- monoclinic O2Zr (space group P2_1/c, No. 14), (001) plane strained biaxially by +1.5%: AM05 hole mass (harmonic mean over directions) 2.381 m_e
- Ge3PtSe2Te2 (space group C2/m, No. 12): PW91 density of states within about 0.2 eV of the Fermi level 0.434 states/eV per atom
- OSb (space group Pm-3m, No. 221): DFT (PBEsol) (remark: doubtful) density of states within about 0.2 eV of the Fermi level 0.247 states/eV per atom
- Al4AsP3 (space group R3m, No. 160), uniaxially strained by +1% along [11-20]: r²SCAN+D4 calculated band gap 1.53 eV
- O3PbZr (space group Amm2, No. 38): DFT (PBE) (remark: without LO-TO splitting) top optical phonon 531 cm-1
- Ag3Cu2In2Ni (space group Amm2, No. 38): PET-OMat-S (machine-learned potential) shear modulus (Hill average) 26.84 GPa, Young's modulus (Hill average) 73.71 GPa, Poisson's ratio (Hill average) 0.373, longitudinal speed of sound in a polycrystal 3.765 km/s, transverse speed of sound in a polycrystal 1.695 km/s, elastic Debye temperature 223.9 K
- Cl4GaLi (space group C2/m, No. 12): DFT (LDA) calculated band gap 3.05 eV
- CCrTi (space group R3m, No. 160), in the unit cell of TiTaC: DFT (PBEsol) net moment 0.37 μB/atom
- Ga2SeTe (space group P-6m2, No. 187): DFT (LDA) (remark: doubtful: it includes the strain energy of another functional's geometry) energy of formation -0.38 eV/atom
- InScSi2O7 (space group C2): DFT (r2SCAN) energy of formation -2.98 eV/atom
- PtPb2 (space group I4/mcm): PET-OMat-S (machine-learned potential) energy of formation -0.15 eV/atom
- MnNPV (space group Cc, No. 9), (001) plane strained biaxially by +1.6%: DFT (LDA) volume 10.7 Å³/atom
- Si11Sn (space group R3, No. 146): GFN1-xTB (tight binding) lowest optical phonon at the zone centre (negative if imaginary) 72.28 cm⁻¹
- Cd2HgS2Se (space group Cm): HSE06@PBE calculated band gap 1.28 eV
- Zn2Zr (space group Fd-3m, No. 227), in the unit cell of TaZn2: r²SCAN+SOC lowest optical phonon at the zone centre (negative if imaginary) 133.5 cm⁻¹
- Mn2AlAs (space group P21): DFT (PBEsol) (remark: doubtful: it includes the strain energy of another functional's geometry) energy of formation -0.22 eV/atom